Calculated properties

formula & symmetry & system & functional & remark & result \\
\hline
rhombohedral In$_2$Al$_5$As$_4$Bi$_3$ & R3m, #160 & uniaxial [1-100] strain of +0.8% & HSE & - & volume per atom 28.3 Å³/atom \\
hexagonal In$_2$RuMg$_6$ & P-62m, #189 & - & vdW-DF-cx & - & ΔE$_f$ -0.05 eV/atom \\
cubic CuSi & Pm-3m, #221 & - & rSCAN & - & ΔE$_f$ 0.43 eV/atom \\
tetragonal NiSi$_2$ (nickel disilicide) & I4/mcm, #140 & - & r²SCAN & - & calculated VBM–CBM gap 0.00 eV \\
RbIF6 & R-3m & - & r²SCAN+D3(BJ)-ATM & - & minimum optical phonon frequency ω$_{min}$ at the Γ point (imaginary modes negative) -98.27 cm-1; average high-frequency dielectric constant 2.314; static refractive index n(0) averaged over directions 1.521; signed birefringence (n$_ε$ − n$_ω$) 0.033 \\
SiAsS & P-1 & -1.2% uniaxial strain along [100] & PET-MAD-S 1.6+D3(BJ) (machine-learned potential) & - & E$_{strain}$ 0.317 meV atom⁻¹; uniaxial stress (tension positive) -0.365 GPa \\
ScBiO2I2 & P4mm & - & r²SCAN+rVV10 & - & volume per atom 22.8 Å³/atom \\
triclinic Zn$_3$MgHg$_3$Se$_7$ & P1, #1 & - & HSE & - & calculated VBM–CBM gap 1.30 eV \\
tetragonal Y$_2$SiS & I4$_1$/amd, #141 & - & LAK & doubtful: it includes the strain energy of another functional's geometry & ΔE$_f$ -1.56 eV/atom \\
tetragonal TiGeO$_4$ & I-4m2, #119 & (001) plane strained biaxially by -2.4% & GGA-PBEsol & - & calculated E$_g$ (direct) 2.709 eV \\
rhombohedral RbCsHCl & R3m, #160 & (0001) plane strained biaxially by +1.6% & MS-PBEl & - & volume per atom 38.9 Å³/atom \\
1T-silicon ditelluride & - & using the AsTe$_2$ cell parameters & HSEsol+SOC & - & density of states within about 0.2 eV of the Fermi energy 0.489 states/eV per atom \\